Task: estimate the LDA result for rock-salt LaTe [Fm-3m].
Answer: electronic density of states near the Fermi level (within about 0.4 eV) 0.603 states/eV per atom